Computed values

We ran DFT-LDA on orthorhombic La2PtPd2 (space group No. 71) (remark: doubtful: it includes the strain energy of another functional's geometry) and found that its formation energy from the elements is -0.83 eV per atom.
We ran HSE06 hybrid DFT on monoclinic Sr2N2Cl (space group No. 15) (remark: doubtful: it includes the strain energy of another functional's geometry) and found that its formation energy from the elements is -1.15 eV per atom.